Computed values

Q: What does r²SCAN + defect scattering theory give for Al3Nb (I4/mmm) (D022 structure) (remark: not checked against measurements; only the initial slope, as a whole at.% may add far less; may not be converged with the cell's size)?
A: The residual resistivity per at.% of excess Nb (dilute limit, with Nb on Al's site as the compensating defect, at the 2b Al site) is 136 μΩ cm.